DFT results

the reaction CH3CH2I* → CH3CHI* + H* on Rh(111) precovered with 1.9 (MeCp) per nm², 1.57 nm² cell by r2SCAN+rVV10//rev-vdW-DF2 (remark: the same calculation in rev-vdW-DF2 missed its lab check on clean surfaces' barriers; only an estimate, as no saddle converged; the slab's lower magnetic state isn't used; further bonds break past the saddle; the top lies below the separated reactants or products) → activation barrier from the adsorbed reactant 0.29 eV
Hf(NH<sub>3</sub>)Br* → Hf(NH<sub>2</sub>)Br* + H* on Hf/N-terminated HfN(100) by r2SCAN+rVV10//rev-vdW-DF2 (remark: the same calculation in rev-vdW-DF2 missed its lab check; the barrier may be too low, as DFT didn't follow the whole path) → activation barrier from the adsorbed reactant 0.42 eV
the reaction SiH2I2* → SiHI2* + H* on Co/Si-terminated CoSi(100) precovered with 4.3 PF3 per nm², 1.17 nm² cell by RPBE//rev-vdW-DF2 (remark: the reactant is unbound in this method, so this means little) → activation barrier from the adsorbed reactant 1.13 eV
N loss from adsorbed N<sub>2</sub>O to give NO* and N* on Ru(0001) after preadsorption of 1.9 C5H5 per nm², in-plane cell area 1.59 nm² by RPBE//rev-vdW-DF2 → activation barrier from the adsorbed reactant 0.12 eV, reverse activation barrier from the separately adsorbed products 2.15 eV, energy of the transition state relative to the gas-phase reactant -0.21 eV
SiH<sub>4</sub>* → SiH<sub>3</sub>* + H* on Cl-precovered, Si-terminated NiSi<sub>2</sub>(111) (7.8 Cl/nm²), in-plane cell area 1.15 nm² by optB88-vdW//rev-vdW-DF2 (remark: the same calculation in rev-vdW-DF2 missed its lab check on clean surfaces' barriers; the surface itself rearranges; the layer rearranges into a higher form than its reference, and a lower one may exist) → activation barrier from the adsorbed reactant 1.87 eV, reverse activation barrier from the separately adsorbed products 0.77 eV, energy of the transition state relative to the gas-phase reactant 1.67 eV, energy of the transition state less that on the clean surface, both relative to the gas 1.04 eV
Ir(100): Ir(C<sub>2</sub>H<sub>4</sub>)(acac)* -> Ir(C<sub>2</sub>H<sub>4</sub>)* + acac*, acac: acetylacetonate by rev-vdW-DF2 (remark: this method missed its lab check; the saddle is mainly another motion than the bond's breaking) → activation barrier from the adsorbed reactant 0.25 eV
the reaction SiCl2F2* → SiClF2* + Cl* on Co/Si-terminated CoSi2(110) by r2SCAN+rVV10//rev-vdW-DF2 (remark: the same calculation in rev-vdW-DF2 missed its lab check) → activation barrier from the adsorbed reactant 0.52 eV, energy of the transition state relative to the gas-phase reactant 0.10 eV
the reaction AlHBr2* → AlHBr* + Br* on Al-terminated D023-ZrAl3(110) by rev-vdW-DF2 (remark: this method missed its lab check) → activation barrier from the adsorbed reactant 0.24 eV, energy of the transition state relative to the gas-phase reactant -2.10 eV